Computed values

ωB97X-D3(BJ) predicts that the transition state of the gas-phase protolysis SiH2Cl2 + PH3 → PH2SiHCl2 + H2 (singlet path) has a Si-H distance (breaking bond) of 1.80 Å, a Si-H Mayer bond order (breaking bond) of 0.46, a H-P distance (breaking bond) of 1.54 Å, a H-P Mayer bond order (breaking bond) of 0.67, a Si-P distance (forming bond) of 2.25 Å and a Si-P Mayer bond order (forming bond) of 0.95.

DD-PBE0 on HSE06 geometries predicts that an In–Te defect pair (In_{Si}–Te_{Si}) in Si-I (charge 0, spin 1/2, about C3v symmetry, nucleus: Si with 4 Si at 2.36 Å, 4.27 Å from the atom with the most spin, mean of 3 alike) (remark: the cell is far too small for this state) has a net spin on the atom (in its Voronoi cell) of 0.003 electrons.

PBE0-D4//rev-vdW-DF2 gives the sublimation In2(CH2SiMe3)4(dmae)2(s) → In2(CH2SiMe3)4(dmae)2(g) (CH2SiMe3 has SMILES C[Si](C)(C)[CH2-]) (2 formula units per primitive cell of the C2/c molecular crystal) (remark: the same calculation in rev-vdW-DF2 missed its lab check on differences between like compounds) a static sublimation energy (no vibrations) of 144.3 kJ/mol, a sublimation enthalpy at 298 K (estimated as the static energy minus 2RT) of 139.4 kJ/mol and a D4 dispersion part of the static sublimation energy of 165.6 kJ/mol.

PBEsol on r²SCAN geometries gives Rh replacing Ti in RuTi [Pm-3m] (remark: not checked against measurements) a solution energy (against bulk Rh and bulk Ti) of 2.50 eV.

transition-state theory on r²SCAN+rVV10 with rev-vdW-DF2's prefactor gives a single In adatom on unpassivated Ti-terminated TiN(111) (remark: this method missed its lab check on barriers; the program warned about an electronic state; the slab's magnetism may be an artefact) a rate per path of hopping in the easiest direction (25 °C) of 7.8e+10 s⁻¹.

r²SCAN with half a core hole predicts that an O atom (neighbours Ga at 1.88 Å (which has 4 O), In at 2.08 Å (5 O), Zn at 2.28 Å (5 O), In at 2.36 Å (6 O)) in melt-quenched amorphous InGaZnO4 (quench rate 270 K/ps) (melt-quench model no. 7, without defects, 1 eV smearing, energy calibration from the experimental ZnO peak position) (remark: such values missed their lab check; a learned potential made the glass) has an onset of the O K-edge absorption (where the cross-section reaches 0.25 Mb) of 531.55 eV, a centroid of the O K-edge absorption (over 528 to 548 eV) of 538.62 eV, a peak energy of the O K-edge absorption (1st of 2 peaks) of 533.8 eV and a peak energy of the O K-edge absorption (2nd of 2 peaks) of 536.9 eV.

PBEsol predicts that the band of the bend of CH bonded to two C and Ru (the 2nd highest in wavenumber of 6 such; one mode per cell) at the reacting site after the step RuCp2 → Ru(C5H5)* + C5H5* on Ir(111) + 1/4 ML O (fcc hollows, 2×2) (supercell cross-section 1.0 nm²) (remark: such values missed their lab check in r2SCAN+rVV10; the product may have lower forms) has a harmonic wavenumber of 1216 cm-1.

r²SCAN with HSE06 band edges gives Pd replacing Ti in tetragonal BaTiO3 [P4mm] (remark: the perfect host is probably unstable at 0 K) a zero phonon line (hole capture at charge -1) of 1.79 eV, a relaxation energy (hole capture at charge -1) of 0.94 eV, a mean phonon energy (hole capture at charge -1) of 60 meV, a lower bound on the Huang Rhys factor (hole capture at charge -1) of 15.7, a classical barrier to nonradiative capture (hole capture at charge -1) of 0.19 eV and an emission width at 300 K (hole capture at charge -1) of 0.62 eV.